Comparing methods with experiment: density

alpha-Na2B4O7: lab: 2.27 g/cm³ (298 K, crystalline) | calculated: r²SCAN+rVV10 2.35 g/cm³
monazite-type SrSeO4: lab: 4.23 g/cm³ (monoclinic); 4.25 g/cm³ | calculated: HSE06+D3 4.49 g/cm³; r²SCAN+rVV10 4.46 g/cm³; r²SCAN 4.38 g/cm³; HSE06 4.31 g/cm³
omeiite (OsAs2) (Pnnm): lab: 11.19 g/cm³ (marcasite, from X-ray cell); 11.21 g/cm³ (omeiite); 11.191 g/cm³ (loellingite); 11.2 g/cm³ (omeiite, 298 K, calculated from cell of natural mineral, about 14% Ru on Os site, X-ray cell) | calculated: LDA 11.27 g/cm³; HSE06 11.22 g/cm³; r²SCAN 11.04 g/cm³; r²SCAN+rVV10 11.13 g/cm³; GGA-PBE 10.8 g/cm³; GGA-PBEsol 11.16 g/cm³; r²SCANh 11.16 g/cm³
CdMoTeO6 (P-421m): lab: 5.59 g/cm³ (tetragonal, directly measured density); 5.682 g/cm³ (tetragonal, X-ray density from lattice parameters) | calculated: rev-vdW-DF2 5.637 g/cm³; r²SCAN+rVV10 5.76 g/cm³; r²SCAN+D3(BJ) 5.741 g/cm³; r²SCAN 5.62 g/cm³; r²SCAN+D4 5.69 g/cm³; PBE+D3(BJ) 5.632 g/cm³; GGA-PBE 5.3 g/cm³; r²SCAN+U+rVV10 5.76 g/cm³
BiSCl (Pnma): lab: 6.04 g/cm³ (298 K, X-ray) | calculated: r²SCAN 5.62 g/cm³; r²SCAN+rVV10 5.71 g/cm³; GGA-PBE 5.11 g/cm³; optB86b-vdW 5.71 g/cm³
alpha-Ca: lab: 1.55 g/cm³ (α, 300 K); 1.54 g/cm³ (given as relative density); 1.6 g/cm³ (298 K) | calculated: r²SCAN+rVV10 1.56 g/cm³; r²SCAN 1.54 g/cm³; GGA-PBEsol 1.639 g/cm³; GGA-PBE 1.577 g/cm³; revTPSS 1.59 g/cm³
CuGeO3 (Pmma): lab: 5.11 g/cm³ | calculated: HSE06 4.64 g/cm³
Ge3N4 (P31c): lab: 5.25 g/cm³ (α) | calculated: LDA 5.317 g/cm³; r²SCAN+rVV10 5.27 g/cm³; GGA-PBEsol 5.212 g/cm³; r²SCAN 5.24 g/cm³; GGA-PBE 5.075 g/cm³; HSE06 5.25 g/cm³
Tl2Mg(SO4)2·6H2O (P21/c): lab: 3.573 g/cm³ (293 K) | calculated: r²SCAN 3.6 g/cm³
LiBH4 (Pnma): lab: 0.666 g/cm³; 0.669 g/cm³ (orthorhombic, 298 K, from X-ray cell); 660 kg/m³, or 0.66 g/cm³ (298 K) | calculated: r²SCANh 0.7 g/cm³; r²SCAN 0.7 g/cm³; rev-vdW-DF2 0.72 g/cm³
YAgTe2 (P3m1): lab: 6.6 g/cm³ (trigonal, CuScS2 type, X-ray) | calculated: r²SCAN+rVV10 5.99 g/cm³; optB86b-vdW 5.98 g/cm³; r²SCAN 5.88 g/cm³; HSE06 5.86 g/cm³; GGA-PBEsol 6.181 g/cm³
Na2C2 (I41/acd): lab: 1.575 g/cm³ (tetragonal) | calculated: GGA-PBE 1.601 g/cm³; r²SCAN 1.64 g/cm³; GGA-PBEsol 1.649 g/cm³
CaLu2S4 (Pnma): lab: 5.43 g/cm³ (Yb3S4 type, X-ray density, X-ray diffraction); 5.41 g/cm³ (orthorhombic) | calculated: HSE06 5.22 g/cm³; r²SCAN 5.45 g/cm³
RhGe4 (P3121): lab: 7.56 g/cm³ (calculated from X-ray cell); 7.5 g/cm³ (experimental, not X-ray) | calculated: r²SCAN 7.49 g/cm³
B1 KBr: lab: 2.75 g/cm³ (NaCl type, 293 K, X-ray); 2.744 g/cm³ (298 K) | calculated: r²SCAN 2.739 g/cm³; GGA-PBEsol 2.806 g/cm³; vdW-DF-cx 2.75 g/cm³; optB86b-vdW 2.8 g/cm³; GGA-PBE 2.62 g/cm³; HSE06 2.666 g/cm³; HSEsol 2.81 g/cm³; r²SCAN0 2.75 g/cm³
Pd3Ag2S (P4132): lab: 9.9 g/cm³ (coldwellite, calculated from X-ray cell) | calculated: r²SCAN 9.75 g/cm³